DFT-r2SCAN run on monoclinic MnLi2TeO6 [C2, #5], neutral Li self-interstitial, periodic cell with 30 atoms finished: largest shift of a host atom = 1.475 Å
DFT-r2SCAN run on tetragonal VGeO4 [I-4, #82], neutral Ge self-interstitial, periodic cell with 30 atoms finished: largest shift of a host atom = 0.755 Å
DFT-r2SCAN run on tetragonal Ca2SrBa9 [P4/mmm, #123], neutral interstitial C, periodic cell with 24 atoms finished: largest shift of a host atom = 0.581 Å
r²SCAN+rVV10 run on trigonal W3NbSe5Te3 [P3m1, #156], neutral W self-interstitial, periodic cell with 36 atoms finished: largest shift of a host atom = 1.579 Å
DFT-r2SCAN run on trigonal Zr5Si3N [P-31m, #162], neutral Zr vacancy (17-fold site), periodic cell with 54 atoms finished: largest shift of a host atom = 0.220 Å
DFT-PBEsol run on monoclinic Cu5LaBa2S6 [C2/m, #12], neutral interstitial Xe, periodic cell with 42 atoms finished: largest shift of a host atom = 3.442 Å
DFT-r2SCAN run on Hf2PdNi3Al2 [P3m1], neutral Pd interstitial, 32-atom cell finished: largest shift of a host atom = 0.355 Å
DFT-r2SCAN run on monoclinic Sc2YCaSe4 [P2/m, #10], neutral Y self-interstitial, periodic cell with 32 atoms finished: largest shift of a host atom = 2.304 Å
r²SCAN+D3(BJ) run on trigonal VTiZr2S8 [P-3m1, #164], neutral interstitial H, periodic cell with 36 atoms (remark: doubtful: the cells may differ in a second way, such as a distortion that only some of them made, so their differences needn't come from the stated change) finished: largest shift of a host atom = 0.217 Å
DFT-r2SCAN run on hexagonal PdCaO3 [P6_322, #182], neutral Ca self-interstitial, periodic cell with 30 atoms finished: largest shift of a host atom = 0.335 Å
DFT-r2SCAN run on La2Pd3Zn4Al [P-4m2], neutral He interstitial, 30-atom cell finished: largest shift of a host atom = 0.314 Å
DFT-HSE06 run on orthorhombic Sn2CaBaO6 [Pmn2_1, #31], neutral O vacancy (site 1 of 4), periodic cell with 40 atoms finished: largest shift of a host atom = 0.183 Å
DFT-HSE06 run on orthorhombic Al2Ga2InN5 [Imm2, #44], neutral interstitial O, periodic cell with 30 atoms finished: largest shift of a host atom = 0.635 Å
DFT-r2SCAN run on monoclinic BiLuSr2O6 [C2/m, #12], neutral Sr self-interstitial, periodic cell with 30 atoms finished: largest shift of a host atom = 1.233 Å
DFT-r2SCAN run on tetragonal RhZrHf2 [P4/mmm, #123], neutral Zr self-interstitial, periodic cell with 32 atoms finished: largest shift of a host atom = 3.263 Å
DFT-r2SCAN run on hexagonal ordered Sn0.5Ge0.5 [P-6m2, #187], neutral interstitial Cu, periodic cell with 36 atoms finished: largest shift of a host atom = 0.137 Å
DFT-r2SCAN run on Ta10Ga6C [P-31m], neutral O interstitial, 34-atom cell finished: largest shift of a host atom = 0.120 Å
DFT-r2SCAN run on orthorhombic W5Ta7 [Cmmm, #65], neutral Ta vacancy (next to 7 Ta and 7 W), periodic cell with 24 atoms finished: largest shift of a host atom = 0.062 Å
DFT-r2SCAN run on tetragonal Zn4Sc3La [P4/mmm, #123], neutral Sc vacancy (site 2 of 3), periodic cell with 32 atoms finished: largest shift of a host atom = 0.248 Å
DFT-r2SCAN run on tetragonal ZnCa4Sr3 [P4/mmm, #123], neutral interstitial C, periodic cell with 32 atoms finished: largest shift of a host atom = 0.297 Å
DFT-r2SCAN run on triclinic La6P3As2Bi [P-1, #2], neutral As self-interstitial, periodic cell with 36 atoms finished: largest shift of a host atom = 3.043 Å
DFT-r2SCAN run on HfZrCu2Sn4 [P4mm], neutral Cu interstitial, 32-atom cell finished: largest shift of a host atom = 0.664 Å
DFT-r2SCAN run on shandite Sn2Co3Se2, neutral Co vacancy, periodic cell with 28 atoms finished: largest shift of a host atom = 0.235 Å
DFT-r2SCAN run on monoclinic AlGaIn2P4 [Pc, #7], neutral Al vacancy, periodic cell with 32 atoms finished: largest shift of a host atom = 2.283 Å
DFT-r2SCAN run on monoclinic Zn2CaNa2O4 [C2/m, #12], neutral interstitial Li, periodic cell with 27 atoms finished: largest shift of a host atom = 0.543 Å
DFT-r2SCAN run on gamma-brass In4Ag9, neutral Ag self-interstitial, periodic cell with 52 atoms finished: largest shift of a host atom = 0.610 Å
DFT-PBEsol run on trigonal Mn2EuAs2 [P-3m1, #164], neutral interstitial B, periodic cell with 30 atoms finished: largest shift of a host atom = 0.267 Å
DFT-r2SCAN run on trigonal ZrHf5C6 [P-3m1, #164], neutral interstitial H, periodic cell with 36 atoms finished: largest shift of a host atom = 0.103 Å
DFT-r2SCAN run on tetragonal Sn5Ni5Ta4 [I-4, #82], neutral interstitial Ar, periodic cell with 28 atoms finished: largest shift of a host atom = 0.182 Å
r²SCAN+D3(BJ) run on monoclinic SnTa2HfSe8 [P2/m, #10], neutral Ta self-interstitial, periodic cell with 36 atoms finished: largest shift of a host atom = 3.307 Å
DFT-PBEsol run on rhombohedral Pd6Ba2GeAs [R-3m, #166], neutral interstitial B, periodic cell with 30 atoms finished: largest shift of a host atom = 0.586 Å
DFT-r2SCAN run on rhombohedral Pd3SbO8 [R-3m, #166], neutral O self-interstitial, periodic cell with 24 atoms finished: largest shift of a host atom = 0.630 Å